TaPt9Cu2 [P4/mmm], v(Cu)⁰ defect, calculated in a cell of 24 atoms by DFT (r2SCAN) -> DOS near EF (about ±0.4 eV) 0.826 states/eV per atom
Ca2Hf2Ge2O9Cl [P1], close dopant pair by r2SCAN+D3(BJ)+SOC (remark: doubtful: it includes the strain energy of another functional's geometry) -> defect pairing energy (negative when pairing is favourable) -3.370 eV
Cr2Ir3B5 [Imm2], v(Ir)⁰ defect (4-fold site), calculated in a cell of 50 atoms by TASK -> DOS near EF (about ±0.4 eV) 0.488 states/eV per atom
Cs2Mg2KTlTe4 [Cm] by AM05 -> me* 0.37 m₀
Zn3Ga2Si3N8 [Cmm2], Zn(Ga)⁰ defect (next to 2 N), calculated in a cell of 32 atoms by r2SCAN+D4 (remark: doubtful) -> net spin magnetisation per cell 0.333 μ_B, maximum atom-resolved spin moment 0.133 μ_B
Ba3LaFe2O9 [P-3m1], v(O)⁰ defect (5-fold site), calculated in a cell of 30 atoms by DFT (PBEsol) -> largest atomic shift in the host crystal 0.175 Å
TaIr2Ga (100) surface [I4/mmm], slab thickness = 8.0 Å by DFT (r2SCAN) (remark: doubtful) -> DOS near EF (about ±0.2 eV) 0.624 states/eV per atom
ordered Hf0.25Zr0.25Ti0.5CuSi2 [I4mm] by DFT (r2SCAN) -> DOS near EF (about ±0.4 eV) 0.385 states/eV per atom, formation energy referenced to the P4mm phases of ZrTiCu2Si4 and HfTiCu2Si4 0.247 meV/atom
ordered Mg0.5Cd0.5Te (010) surface [Cm], slab thickness = 4.6 Å by DFT (PBEsol) -> electron affinity (EA) 3.28 eV
Ge5Si [P21], (100) surface, 11.8 Å film, hydrogen-capped by hybrid DFT (HSE06) -> slab thickness between the outermost non-H nuclei 10.87 Å, smallest separation between two non-hydrogen atoms 2.396 Å
Ru4Bi7Pb [Cm] by DFT (PBEsol) -> transverse elastic wave velocity in the polycrystal 1.984 km/s, ΘD (elastic) 230.0 K
TiTaZnC (11-20) surface [R3m], slab thickness = 4.6 Å by HISS+SOC -> DOS near EF (about ±0.2 eV) 0.479 states/eV per atom
Sc4ZrPd5 (110) surface [P4/mmm], slab thickness = 6.8 Å by DFT (PBEsol) -> work function Φ 3.71 eV
Hg4SSeTe2 [I-42m], neutral Te vacancy, 32-atom cell by hybrid DFT (HSE06) -> computed largest energy gap near the Fermi level 0.473 eV, computed HOMO-LUMO gap 0.473 eV
Sn3Ge4 [Cm], v(Ge)⁰ defect (site 4 of 8), calculated in a cell of 42 atoms by DFT (PBEsol) -> DOS near EF (about ±0.4 eV) 0.197 states/eV per atom
NbPd6Cu [P4/mmm], Fe(Cu) defect, on 1 of 4 sublattice sites by DFT (r2SCAN) -> ΔE_sub -0.23 eV
In3Ga4AlSb8 [Cm], neutral Sb-on-In antisite (site 1 of 3), 48-atom cell, from the pure elements by DFT-LDA (remark: doubtful: it includes the strain energy of another functional's geometry) -> formation enthalpy 1.23 eV
Tl3TiOF5 [P1], Zr(Ti) defect, on 1 of 4 sublattice sites by hybrid DFT (HSE06) -> cell length a 6.151 Å, b-axis lattice constant 6.361 Å, c 6.693 Å, average bond length at the dopant site (6 nearest neighbors) 2.042 Å, per-atom volume change ΔV/V0 2.188 %
Sr14CaMg [P4/mmm], H(i)⁰ defect, 32-atom cell, μi = μi(pure element) by MACE-MPA-0 (machine-learned potential) -> formation enthalpy -0.78 eV
NbMoPd4 (110) surface [Pmmm], slab thickness = 9.0 Å by DFT (r2SCAN) -> DOS near EF (about ±0.2 eV) 0.819 states/eV per atom
Ti4SiBi2 (101) surface [I4/mcm], slab thickness = 11.1 Å by DFT (r2SCAN) -> surface formation energy 1.45 J/m²
KEuSiS4 [P21/m], v(Si)⁰ defect, 28-atom cell, μi = μi(pure element) by PET-OMat-S (machine-learned potential) -> formation enthalpy 3.36 eV
HoCoGe2 [Cmcm] by DFT (PBEsol) -> cell length a 4.110 Å, b-axis lattice constant 16.50 Å, c 4.062 Å, density 8.902 g/cc, average nearest-neighbour interatomic distance 2.472 Å, shortest nearest-neighbor distance 2.237 Å
BaPdBiSb [Cmcm] by DFT (PBEsol) -> DOS near EF (about ±0.2 eV) 0.353 states/eV per atom